First-principles data

At the r²SCAN+D3(BJ) level, ZrPdSn (P6<sub>3</sub>/mmc) shows a ΔH<sub>f</sub> of -0.74 eV atom⁻¹.